Computed values

With HISS, we obtain for extra Ga atom at an interstitial site near the amorphous HfO2/amorphous InGaZn4O7 interface (z = 0.1 Å into a-HfO2 (z = 0 at interface 2), nearest bonded atoms 5 O at q = +3 and 5 O at q = +1) (remark: one site in one model; a metastable level in HSE06; the same calculation in HSE06 missed its lab check) a transition level above valence band of amorphous InGaZn4O7 (+2/+1) of 2.70 eV. Calculations on V_O containing one H in amorphous In_1Sn_1Zn_1O_x (defect charge 0, Sn–H bond of 1.81 Å, H to nearest O 2.38 Å) with r²SCAN (remark: a learned potential made the glass) yield a Bader charge of H of -0.45 e. With HSE06-D3(BJ)//r²SCAN+rVV10, we obtain for the etch step (*N)SiF3 + CHF3(g) → *N(CHF2) + SiF4(g) (CHF3 breaking the last Si-N back bond; once the site has reacted with 2 HF) on Si3N4 (amorphous, surface F: 4.3 nm⁻², surface NH: 4.3 nm⁻²) (surface Si with pre-reaction bonds to F of 1.57, 1.58 and 1.58 Å and to N of 1.67 Å, of which the 1.67 Å one breaks, lateral cell area 1.16 nm²) (remark: one patch of a glass that a learned potential made; one site of one small amorphous model; the surface is metastable, as it has a lower form) a theoretical gap of the thin slab with its surface states (before the step) of 5.08 eV, a highest occupied level of the slab (before the step, relative to vacuum) of -6.86 eV, a lowest unoccupied level of the slab (before the step, relative to vacuum) of -1.79 eV and a theoretical gap of the thin slab with its surface states (at the transition state) of 2.29 eV. With PBEsol ΔSCF on r²SCAN+rVV10 geometries, we obtain for an N atom (in C12H33HfN4; bonded to H, 2 C and Hf) of reacted Hf(NEtMe)4 (turned into C12H33HfN4 (with H from the slab, on O)) on amorphous HfO2 with a surface OH density of 6.7 nm⁻² (adsorbed at an areal density of 0.42/nm²) (remark: its lab check passed, but had no case like this; one small patch, and a learned potential made the glass; other products may be lower) a core-level N 1s binding energy (from the vacuum level of the adsorbate-free surface, calibrated to one measured line) of 404.01 eV. Calculations on a free-standing (110) slab, 1.86 nm thick, of RuSi (Pm-3m) (9 atomic layers thick, [1-10] transport direction, T = 300 K) with RPBE on rescaled r²SCAN geometries (remark: not checked against measurements) yield a ballistic conductance per width (Fermi level shifted by -0.2 eV) of 12.5 G₀/nm, a ballistic conductance per width (Fermi level shifted by -0.1 eV) of 12.1 G₀/nm, a ballistic conductance per width (Fermi level shifted by +0.1 eV) of 10.6 G₀/nm and a ballistic conductance per width (Fermi level shifted by +0.2 eV) of 8.96 G₀/nm. With r²SCAN, we obtain for zinc substituted for nickel at the (011) twin boundary in MnP-structured NiSi (solute on the Ni site 3.1 Å away from the interface plane, boundary area of 0.66 nm² per solute atom) (remark: not checked against measurements) a segregation energy from a substitutional site in bulk NiSi (negative if bound) of -0.01 eV. With PBE0-D3(BJ) on r²SCAN+rVV10 geometries, we obtain for one Ne atom in ZnSnO3 with an amorphous structure (at one cell's bottleneck, in a ring of 2 Sn, 4 Zn and 6 O atoms, centred 1.44 Å from the nearest atom of the undisturbed glass, closest contact Ne to O 2.18 Å) (remark: not checked against measurements; a learned potential made the glass; bonds of the glass change) a barrier to permeation (highest point of the easiest path through the glass, relative to the free gas) of 2.80 eV. Calculations on one In atom on free-standing monolayer 1H-MoS2 with one S vacancy in the upper face, at 2% biaxial tension (where it lands from below) with r²SCAN+rVV10 (remark: this method missed its lab check) yield a height above the sheet's mid-plane of -3.66 Å. With r²SCAN on HSE06 geometries, we obtain for an Au substitutional on Ga in GaAs (charge +1, spin 3/2, about C3v symmetry, nucleus: As with 3 Ga at 2.46 to 2.47 Å and 1 Au at 2.53 Å, 2.53 Å from the atom with the most spin) (remark: the ground state is unsure) a net spin on the atom (in its Voronoi cell) of 0.329 electrons. Calculations on the band of the skeletal bend at N bonded to two C and Hf (mixed with the skeletal bend at Hf bonded to two N and two O; one mode per cell) at the reacting site before the step O-H* + (O)2Hf(NEtMe)2* → (O)3Hf(NEtMe)* + HNEtMe (earlier: Hf(NEtMe)4 binds at O-H and loses NEtMe as HNEtMe, then the grafted group loses NEtMe as HNEtMe to another O-H) on amorphous SiO2 surface with 4.1 OH groups per nm² (lateral cell size 1.5 nm²) with r²SCAN+rVV10 (remark: such values missed their lab check in r2SCAN+rVV10; one small patch, and a learned potential made the glass) yield a harmonic wavenumber of 445 cm-1 and a harmonic wavenumber with D in place of H of 399 cm-1. With one-shot HSE06 on r²SCAN+rVV10 orbitals and geometries, we obtain for an M-phase (P21/c) HfO2 (-111) film with 6 layers of metal ions and vacuum on both sides (unpassivated, 44 Å² cell containing 2 Y_Hf and 1 oxygen vacancy, dopants in the first cation layer at the surface) (remark: not checked against measurements) a solution energy (taking up bixbyite Y2O3 and giving off monoclinic HfO2) of -0.366 eV per Y. With HSE06-D3//r²SCAN+rVV10, we obtain for Cl2 adsorption on clean P4_2/mnm SnO2(110) (intact molecule, surface coverage 0.78 nm^-2) (remark: not checked against measurements; depends on the slab's thickness; at best metastable, as a reacted form is lower in r2SCAN+rVV10) an adsorption energy (negative if bound) of -0.72 eV.